DFT results

| formula | space group | functional | K_0 [GPa] |
|---|---|---|---|
| NbZrCoSi2 | C2/m | PET-OMat-S (machine-learned potential) | 173 |
| Ti5Ru3 | Im-3m | HSE06 | 203 |
| PdIn | C2/m | r2SCAN | 119 |
| Sr2HfPt4Ga3 | P-4m2 | SevenNet-l3i5 (machine-learned potential) | 98 |